Simulation summary

crystal & case & method & remark & result \\
\hline
oxygen-deficient Nd-doped rutile TiO2 (2 Ti-site Nd and 1 O vacancy in 16 f.u.) & lowest arrangement found, stress-free, space group P1, the ideal rutile cell's axes a ≤ b, single domain at 0 K and fixed strain & DFT (LDA) & the same calculation in r2SCAN+rVV10 missed its lab check; the rutile cell is partly reconstructed; the rutile cell can't hold a distortion that may lower it; the cell is polar, so this may be a frozen ferroelectric's response; undoped rutile TiO2 comes out much too soft & isotropic average of the static dielectric tensor 73.2; total (electronic + ionic) dielectric constant along a 42.8; b-axis static k value 55.3; static dielectric constant along c 122 \\
t-phase ZrO2 (space group P42/nmc) with 12.5 cation% Ga and 12.5 cation% Ta & stress-free, one quasi-random Zr24Ga4Ta4O64 cell & DFT-r2SCAN & the same calculation in r2SCAN+rVV10 missed its lab check; the tetragonal cell is distorted, and is tetragonal only on average & ⟨ε^S⟩, static relative permittivity 55.2; lowest principal clamped static permittivity ε^S 18.7; ε2^S (static, ε1^S ≤ ε2^S ≤ ε3^S, principal values) 53.4; largest principal static relative permittivity ε^S 93.5 \\
tetragonal (P42/nmc) Hf0.5Zr0.5O2 with Gd on 6.25% of the cation sites, Ga on 6.25% of the cation sites and compensating vacancies on 3.12% of the O sites & stress-free, one quasi-random Hf14Zr14Gd2Ga2O62 cell & DFT-PBEsol & the same calculation in r2SCAN+rVV10 missed its lab check & ⟨ε^S⟩, static relative permittivity 32.9; lowest principal clamped static permittivity ε^S 29.3; ε2^S (static, ε1^S ≤ ε2^S ≤ ε3^S, principal values) 30.8; largest principal static relative permittivity ε^S 38.6 \\
Pb-doped polar orthorhombic ZrO2 (Pca2₁) with Pb on 6.25% of cation sites and charge-compensating vacancies on 3.12% of O sites & stress-free, one quasi-random Zr30Pb2O62 cell & r2SCAN+rVV10 & - & ⟨ε^S⟩, static relative permittivity 26.0; static dielectric tensor component ε11 at fixed strain, with 1 along the long axis a 23.0; ε22^S (static) 26.4; static dielectric constant parallel to the polarization axis c at constant strain 28.7 \\
polar orthorhombic (Pca21) HfO2 with Ni on 9.38% of the cation sites and compensating vacancies on 4.69% of the O sites & stress-free, one quasi-random Hf29Ni3O61 cell & r2SCAN+rVV10 & - & ⟨ε^S⟩, static relative permittivity 20.5; static dielectric tensor component ε11 at fixed strain, with 1 along the long axis a 18.1; ε22^S (static) 21.4; static dielectric constant parallel to the polarization axis c at constant strain 22.1 \\
polar orthorhombic (Pca21) HfO2 with La on 3.12% of the cation sites and Nb on 3.12% of the cation sites & stress-free, one quasi-random Hf30LaNbO64 cell & DFT-HSE06 & - & ⟨ε^S⟩, static relative permittivity 22.1; static dielectric tensor component ε11 at fixed strain, with 1 along the long axis a 19.3; ε22^S (static) 24.1; static dielectric constant parallel to the polarization axis c at constant strain 22.9 \\
monoclinic P21/c ZrO2 with 6.25% La substitution on the cation sublattice and, on the O sublattice, 1.56% charge-compensating plus 3.12% uncompensated vacancies & stress-free, one quasi-random Zr30La2O61 cell & DFT-r2SCAN & not checked against measurements & ⟨ε^S⟩, static relative permittivity 21.5; one third of the trace of the optical dielectric tensor 5.47; lowest principal clamped static permittivity ε^S 17.8; ε2^S (static, ε1^S ≤ ε2^S ≤ ε3^S, principal values) 22.4; largest principal static relative permittivity ε^S 24.4 \\
charge-compensated Eu-doped tetragonal HfO2 (P42/nmc) with Eu on 6.25% of cation sites and vacancies on 1.56% of O sites & stress-free, one quasi-random Hf30Eu2O63 cell & DFT-PBEsol & the same calculation in r2SCAN+rVV10 missed its lab check; the tetragonal cell is distorted, and is tetragonal only on average; the cell is held, and may deform if free & ⟨ε^S⟩, static relative permittivity 54.8; lowest principal clamped static permittivity ε^S 23.6; ε2^S (static, ε1^S ≤ ε2^S ≤ ε3^S, principal values) 61.2; largest principal static relative permittivity ε^S 79.5 \\
Ga-doped m-ZrO2 (P21/c), 6.25 cat% Ga, with 1.56% compensating O vacancies & clamped to the polar phase's (001) plane at -1% biaxial strain, in its own lowest orientation, one quasi-random Zr30Ga2O63 cell & DFT-PBEsol & not checked against measurements & ⟨ε^S⟩, static relative permittivity 20.2; clamped static out-of-plane κ for the long axis along the film normal and the 2-fold axis in the film plane 17.3; one third of the trace of the optical dielectric tensor 5.26; lowest principal clamped static permittivity ε^S 16.9; ε2^S (static, ε1^S ≤ ε2^S ≤ ε3^S, principal values) 21.5; largest principal static relative permittivity ε^S 22.2 \\
t-phase HfO2 (space group P42/nmc) with 3.12 cation% Sc and 3.12 cation% Nb & stress-free, one quasi-random Hf30ScNbO64 cell & DFT-r2SCAN & the same calculation in r2SCAN+rVV10 missed its lab check; the tetragonal cell is distorted, and is tetragonal only on average; functionals disagree widely & ⟨ε^S⟩, static relative permittivity 31.4; lowest principal clamped static permittivity ε^S 17.3; ε2^S (static, ε1^S ≤ ε2^S ≤ ε3^S, principal values) 29.4; largest principal static relative permittivity ε^S 47.6 \\
Ba-doped m-HfO2 (P21/c), 3.12 cat% Ba, with 1.56% compensating O vacancies & clamped to the polar phase's (111) plane at 0% biaxial strain, in its own lowest orientation, one quasi-random Hf31BaO63 cell & DFT-PBEsol & not checked against measurements & ⟨ε^S⟩, static relative permittivity 24.7; static out-of-plane κ at fixed strain, long axis ≈55° and twofold axis ≈55° from the film normal, normal within its acute angle 20.7; one third of the trace of the optical dielectric tensor 4.91; lowest principal clamped static permittivity ε^S 16.7; ε2^S (static, ε1^S ≤ ε2^S ≤ ε3^S, principal values) 22.8; largest principal static relative permittivity ε^S 34.6 \\
polar orthorhombic (Pca21) HfO2 with In on 3.12% of the cation sites and Nb on 3.12% of the cation sites & stress-free, one quasi-random Hf30InNbO64 cell & DFT (LDA) & - & ⟨ε^S⟩, static relative permittivity 21.5; static dielectric tensor component ε11 at fixed strain, with 1 along the long axis a 19.4; ε22^S (static) 23.8; static dielectric constant parallel to the polarization axis c at constant strain 21.3 \\